Calculated properties

When the Ta-W-Mo compound TaW₄Mo₃ [Cmmm] (+2% [010] uniaxial strain, lateral dimensions fixed) is calculated with r2SCAN, the average nearest-neighbor distance ⟨dNN⟩ is 2.737 Å, the shortest bond length from Mo to its first coordination sphere is 2.723 Å and the largest Mo–ligand distance in the first coordination shell is 2.798 Å. We ran rSCAN on LuAlO3 [R3c] (-0.8% biaxial strain in the (0001) plane) and found that its harmonic mean of the directional hole effective masses is 1.729 m0. We ran revPBE on Zn6Se5Te [P3m1] (remark: doubtful: it includes the strain energy of another functional's geometry) and found that its ΔEf is -0.61 eV atom⁻¹. We ran rVV10 on WSeTe [Cm] (-1.6% biaxial strain in the (001) plane) and found that its a-axis length is 27.85 Å, its b is 3.416 Å, its unit-cell parameter c is 6.033 Å, its calculated density is 9.225 g cm⁻³, its average nearest-neighbor distance ⟨dNN⟩ is 2.635 Å and its shortest bond length from Te to its first coordination sphere is 2.737 Å. When the titanium tantalum carbide TiTaC₂ [Pmmn] (uniaxial strain ∥ [100]: +2.4%) is calculated with LDA, the calculated band gap is 0.00 eV. We ran PBEsol on Mo2VN3 [P-3m1] (at 1.5 GPa) and found that its cell volume per atom is 9.3 Å^3/atom. When KHP₂O₆ [R32] is calculated with PBE+D3(BJ), the ΔEf is -1.05 eV atom⁻¹. When the iron cobalt boride Fe₃Co₅B₄ [Amm2] (uniaxial strain ∥ [010]: +3%) is calculated with PBE, the cell volume per atom is 8.9 Å^3/atom.